We ran optB86b-vdW on a neutral Cl interstitial in SnClBr in Pnma (24-atom cell, from the pure elements) (remark: doubtful: it includes the strain energy of another functional's geometry) and found that its formation energy is 0.5 eV. We ran DFT-r2SCAN on the neutral point defect V_Cu (site 1 of 4) in Cu6InSi in Pmm2 (supercell size: 32 atoms) and found that its density of states within about 0.4 eV of the Fermi level is 0.297 states/eV per atom. We ran SOGGA on Mg8Au2Cu4AlGa in P2/m (remark: doubtful: it includes the strain energy of another functional's geometry) and found that its energy of mixing from Mg4AuCu2Ga and Mg4AuCu2Al in the R-3m structure is -0.300 meV/atom. When the point defect As_Si (site 2 of 2) in LaThPt4Si4 in C2/m (substitution level 1/12) is calculated with DFT-HSE06, the density of states within about 0.4 eV of the Fermi level is 0.295 states/eV per atom.